formula  space group  theory  result
NdNiGa4  Cmcm  r²SCAN  Bader partial charge averaged over Nd sites 1.41 e; Bader partial charge averaged over Ni sites -0.71 e; Bader partial charge averaged over Ga sites -0.17 e
AlCaCsTe3  Cmcm, no. 63  r2SCAN+rVV10  Bader partial charge averaged over Cs sites 0.79 e; Bader partial charge averaged over Ca sites 1.46 e; Bader partial charge averaged over Al sites 1.94 e; Bader partial charge averaged over Te sites -1.40 e
Ca3Cu2Si3  Cmcm, no. 63  r²SCAN  Bader partial charge averaged over Ca sites 1.39 e; Bader partial charge averaged over Cu sites -0.61 e; Bader partial charge averaged over Si sites -0.98 e
Cs2O7Pb2Si2  P-3m1, no. 164  r²SCAN  Bader partial charge averaged over Cs sites 0.87 e; Bader partial charge averaged over Pb sites 1.28 e; Bader partial charge averaged over Si sites 3.31 e; Bader partial charge averaged over O sites -1.56 e
Cu4GaGe  Cmcm  r²SCAN  Bader partial charge averaged over Cu sites -0.05 e; Bader partial charge averaged over Ga sites 0.29 e; Bader partial charge averaged over Ge sites -0.07 e
Ho2In  P63/mmc, no. 194  r²SCAN  Bader partial charge averaged over Ho sites 1.06 e; Bader partial charge averaged over In sites -2.12 e
Br6CdLi2Pb  R3, no. 146  r2SCAN+rVV10  Bader partial charge averaged over Li sites 0.91 e; Bader partial charge averaged over Pb sites 1.21 e; Bader partial charge averaged over Cd sites 1.10 e; Bader partial charge averaged over Br sites -0.69 e
Ag2MgSn  P4/mmm, no. 123  r²SCAN  Bader partial charge averaged over Mg sites 1.59 e; Bader partial charge averaged over Ag sites -0.73 e; Bader partial charge averaged over Sn sites -0.13 e
Ga3La4Pd  Pmm2, no. 25  r²SCAN  Bader partial charge averaged over La sites 1.24 e; Bader partial charge averaged over Pd sites -1.44 e; Bader partial charge averaged over Ga sites -1.18 e
Y3Zn4Ge4  Immm  r²SCAN  Bader partial charge averaged over Y sites 1.64 e; Bader partial charge averaged over Zn sites -0.17 e; Bader partial charge averaged over Ge sites -1.06 e
BaCdPH  R-3m  r²SCAN  Bader partial charge averaged over Ba sites 1.40 e; Bader partial charge averaged over Cd sites 0.49 e; Bader partial charge averaged over P sites -1.30 e; Bader partial charge averaged over H sites -0.58 e
Y5Ni2Au2  Cmce  r²SCAN  Bader partial charge averaged over Y sites 1.56 e; Bader partial charge averaged over Ni sites -1.84 e; Bader partial charge averaged over Au sites -2.05 e